| Formula | System | Theory | Remark | Result |
|---|---|---|---|---|
| a-SiO2 (4.1 OH/nm²) | band of the antisymmetric deformation of CH3 bonded to C (mixed with the antisymmetric deformation of CH3 bonded to N; scissor of CH2 bonded to C and N; 5 modes per cell) at the reacting site before the step (O)2Hf(NEtMe)2* + H2O → (O)2Hf(NEtMe)(OH)* + HNEtMe (earlier: Hf(NEtMe)4 binds at O-H and loses NEtMe as HNEtMe, then the grafted group loses NEtMe as HNEtMe to another O-H), 1.5 nm² per periodic cell | DFT (PBEsol) | not checked against measurements; one small patch, and a learned potential made the glass | infrared intensity (per cell, field normal to the surface) 2.5 km/mol |
| (0001) face of beta-Si3N4 carrying 6.0 NH2 sites and 6.0 NH sites per nm² | band of the Si-Cl stretch of Cl bonded to Si (one mode per cell) at the reacting site after the step N-H* + SiMe3Cl → N-SiMe2Cl* + CH4, 1.5 nm² per periodic cell | rev-vdW-DF2 | not checked against measurements; the product may have lower forms; less sure, as it couples to atoms that were held | infrared intensity (per cell, field normal to the surface) 1.9 km/mol |
| hydroxylated monoclinic HfO2(-111) with terminal and bridging OH densities of 2.3 and 2.3 nm⁻² respectively | band of the antisymmetric deformation of CH3 bonded to C (4 modes per cell) at the reacting site after the step O-H* + AlEt3 → O-AlEt2* + C2H6, 1.3 nm² per periodic cell | r2SCAN+rVV10 | not checked against measurements; the product may have lower forms | infrared intensity (per cell, field normal to the surface) 4.9 km/mol |
| amorphous InGaZnO4 with 6.9 OH per nm² | band of the O-H stretch of OH bonded to Ga and Hf (one mode per cell) at the reacting site after the step O-H* + HfCl4 → O-HfCl3* + HCl, 1.2 nm² cell | DFT (PBEsol) | not checked against measurements; one small patch, and a learned potential made the glass; the product may have lower forms; rough, from few k-points | infrared intensity (per cell, summed over both in-plane directions) 36 km/mol |
| clean Si(111)-2×2 with adatoms | band of the antisymmetric deformation of SiH3 bonded to Si (2 modes per cell) at the reacting site after the step SiH4(g) → SiH3* + H* (at an adatom and the nearest rest atom (bare Si and bare Si)), 1.5 nm² per periodic cell | r2SCAN+rVV10 | not checked against measurements; the product may have lower forms | infrared intensity (per cell, field normal to the surface) 0.0 km/mol |
| clean (0001) surface of ruthenium | band of the in-plane vibration of H bonded to three Ru (mixed with the up-and-down vibration of H bonded to three Ru; the highest in wavenumber of 3 such; one mode per cell) at the reacting site after the step SiH2Cl* → SiH2* + Cl* (earlier: SiH2Cl2 dissociates at its bond to Cl), 1.0 nm² per periodic cell | r2SCAN+rVV10 | not checked against measurements; two H had left the Si atom beforehand, which the equation doesn't show; the product may have lower forms | infrared intensity (per cell, field normal to the surface) 0.2 km/mol |
| clean (111) surface of iridium | band of the symmetric Ir-O stretch of O bonded to three Ir (one mode per cell) at the reacting site after the step OH* → O* + H* (earlier: OH is adsorbed alone), 1.0 nm² per periodic cell | DFT (PBEsol) | not checked against measurements; the product may have lower forms | infrared intensity (per cell, field normal to the surface) 3.0 km/mol |